r2SCAN meta-GGA run on L21 Cu2MnIn finished: elastic shear modulus = 37 GPa, elastic modulus (E) = 101 GPa
r2SCAN+U run on DyGaO3 (Pnma) finished: elastic shear modulus = 95 GPa, elastic modulus (E) = 248 GPa
r2SCAN meta-GGA run on ZrIr (Cmcm) finished: elastic shear modulus = 70 GPa, elastic modulus (E) = 188 GPa
r2SCAN meta-GGA run on ZrTiSb (I4/mmm) finished: elastic shear modulus = 52 GPa, elastic modulus (E) = 135 GPa
r2SCAN meta-GGA run on Ni4CuGa3 (P4/mmm) finished: elastic shear modulus = 50 GPa, elastic modulus (E) = 137 GPa
r2SCAN+rVV10 run on BeIn2Te4 (I-4) finished: elastic shear modulus = 20 GPa, elastic modulus (E) = 50 GPa
r2SCAN+rVV10 run on PS2 (P21) finished: elastic shear modulus = 9 GPa, elastic modulus (E) = 23 GPa
r2SCAN meta-GGA run on MnTi3Se6 (R-3) finished: elastic shear modulus = 37 GPa, elastic modulus (E) = 89 GPa
r2SCAN+rVV10 run on kolbeckite (ScPO4·2H2O) finished: elastic shear modulus = 29 GPa, elastic modulus (E) = 74 GPa
r2SCAN+rVV10 run on Sb3O4F (P2/c) finished: elastic shear modulus = 24 GPa, elastic modulus (E) = 61 GPa
r2SCAN+U run on NaMo2(P2O7)2 (P1) finished: elastic shear modulus = 32 GPa, elastic modulus (E) = 82 GPa
r2SCAN+rVV10 run on CaMnSe2 (R-3m) finished: elastic shear modulus = 36 GPa, elastic modulus (E) = 91 GPa
r2SCAN meta-GGA run on ilmenite MgSnO3 finished: elastic shear modulus = 85 GPa, elastic modulus (E) = 216 GPa
r2SCAN meta-GGA run on Fe5Co3 (Im-3m) finished: elastic shear modulus = 122 GPa, elastic modulus (E) = 306 GPa
r2SCAN meta-GGA run on La2BiO2 (I4/mmm) finished: elastic shear modulus = 31 GPa, elastic modulus (E) = 81 GPa
r2SCAN meta-GGA run on YBi(PO4)2 (I-4m2) finished: elastic shear modulus = 49 GPa, elastic modulus (E) = 132 GPa
r2SCAN+rVV10 run on zinc-blende InAs finished: elastic shear modulus = 28 GPa, elastic modulus (E) = 73 GPa; vs measured: shear modulus = 31.4 GPa (zincblende, isotropic polycrystal average), Young's modulus = 74 GPa
r2SCAN+rVV10 run on TaNbTe4 (P1) finished: elastic shear modulus = 26 GPa, elastic modulus (E) = 64 GPa
r2SCAN+U run on Ca2TaMoO6 (P21/m) finished: elastic shear modulus = 87 GPa, elastic modulus (E) = 223 GPa
r2SCAN meta-GGA run on YMn6Ge6 (P6/mmm) finished: elastic shear modulus = 97 GPa, elastic modulus (E) = 233 GPa
r2SCAN+U run on Cu2NiSiO5 (C2/c) finished: elastic shear modulus = 42 GPa, elastic modulus (E) = 112 GPa
r2SCAN+rVV10 run on SrSiF6 (R-3m) finished: elastic shear modulus = 37 GPa, elastic modulus (E) = 95 GPa
r2SCAN meta-GGA run on CdAl4P4Se (R3m) finished: elastic shear modulus = 41 GPa, elastic modulus (E) = 106 GPa
r2SCAN+rVV10 run on Na4Sn3S8 (C2/c) finished: elastic shear modulus = 13 GPa, elastic modulus (E) = 35 GPa
r2SCAN meta-GGA run on Ta4N5 (I4/m) finished: elastic shear modulus = 182 GPa, elastic modulus (E) = 458 GPa
r2SCAN meta-GGA run on Hf3SiO8 (P-43m) finished: elastic shear modulus = 99 GPa, elastic modulus (E) = 263 GPa
r2SCAN meta-GGA run on Ti3ZnN (Pm-3m) finished: elastic shear modulus = 100 GPa, elastic modulus (E) = 251 GPa
r2SCAN meta-GGA run on CsLiCl2 (C2/c) finished: elastic shear modulus = 8 GPa, elastic modulus (E) = 20 GPa
r2SCAN meta-GGA run on sigma-phase W, nonmagnetic calculation finished: elastic shear modulus = 117 GPa, elastic modulus (E) = 313 GPa; vs measured: W (Im-3m): shear modulus = 158 GPa; W (bcc, Im-3m): Young's modulus = 407 GPa (298 K)
r2SCAN meta-GGA run on Ni2Ga2Si (P-3m1) finished: elastic shear modulus = 82 GPa, elastic modulus (E) = 210 GPa
r2SCAN meta-GGA run on Ti2SnO6 (P-31m), nonmagnetic calculation finished: elastic shear modulus = 119 GPa, elastic modulus (E) = 299 GPa
DFT (PBEsol) run on MgCoGa2 (P21/c) finished: elastic shear modulus = 59 GPa, elastic modulus (E) = 148 GPa